RPBE on r²SCAN geometries predicts that vacancy-assisted Cd migration in cubic N1 Ti1 (space group Fm-3m, no. 225) (on the Ti sublattice, in a pair with one Ti vacancy) (remark: the same calculation in r2SCAN missed its lab check) has an activation energy for diffusion with a frozen-in vacancy concentration of 3.16 eV.
optB86b-vdW on r²SCAN geometries predicts that Nb migration by the vacancy mechanism in Ru2Al3 (space group I4/mmm) (starting from Nb on Ru's site and a vacancy of Ru, whose lowest pair has Nb moved to Al's site) (remark: the same calculation in r2SCAN missed its lab check; an upper bound) has an activation energy for diffusion with a frozen-in vacancy concentration of 2.83 eV.
PBEsol on r²SCAN geometries predicts that vacancy-assisted Zr migration in orthorhombic C1 Mo2 (space group Pbcn, no. 60) (on the Mo site, paired with a V_Mo, axes a < c < b) (remark: the same calculation in r2SCAN missed its lab check) has an activation energy for diffusion with a frozen-in vacancy concentration of 2.68 eV.
PBEsol on r²SCAN geometries predicts that vacancy-assisted Zr migration in trigonal C1 W2 (space group P-31m, no. 162) (on the W sublattice, in a pair with one W vacancy) (remark: the same calculation in r2SCAN missed its lab check) has an activation energy for diffusion with a frozen-in vacancy concentration of 3.14 eV.
PBEsol on r²SCAN geometries predicts that vacancy-assisted Ir migration in tetragonal Al2 Cu1 (space group I4/mcm, no. 140) (starting from an Ir_Al–V_Al pair, whose minimum-energy arrangement puts Ir on the Cu sublattice) (remark: the same calculation in r2SCAN missed its lab check; a lower, disordered structure isn't counted) has an activation energy for diffusion with a frozen-in vacancy concentration of 0.79 eV.
RPBE on r²SCAN geometries predicts that vacancy-assisted Co migration in cubic Al1 Ir1 (space group Pm-3m, no. 221) (on the Ir sublattice, in a pair with one Ir vacancy) (remark: the same calculation in r2SCAN missed its lab check; may not be converged with the cell's size; an upper bound) has an activation energy for diffusion with a frozen-in vacancy concentration of 4.34 eV.
optB86b-vdW on r²SCAN geometries gives vacancy-assisted W migration in cubic Ru1 Si1 (space group Pm-3m, no. 221) (on the Si sublattice, in a pair with one Si vacancy) (remark: the same calculation in r2SCAN missed its lab check; may not be converged with the cell's size; an upper bound) an activation energy for diffusion with a frozen-in vacancy concentration of 2.99 eV.
r2SCAN predicts that vacancy-assisted Y migration in cubic Ru1 Ti1 (space group Pm-3m, no. 221) (on the Ti sublattice, in a pair with one Ti vacancy) (remark: this method missed its lab check; an upper bound) has an activation energy for diffusion with a frozen-in vacancy concentration of 2.41 eV.